Computed values

With LAK on r2SCAN geometries, we obtain for an O atom (bonded to 1 In, 1 Ga and 1 Zn at 1.82 to 2.09 Å) in InGaZnO4 in a low-density amorphous state at 5.24 g/cm³ (defect-free, quenched sample 7) (remark: such values missed their lab check; a learned potential made the glass) an electric quadrupole coupling constant C_Q of the O-17 nucleus of 3.83 MHz. With rev-vdW-DF2, we obtain for Ta(NH)I adsorbed on N-terminated ε-TaN(10-11) an adsorbate net charge from Bader charge analysis of -0.36 e, an adsorption-induced work function change at a coverage of one adsorbate per 1.12 nm² of 0.28 eV and a highest-frequency harmonic mode of the adsorbate of 3333 cm-1.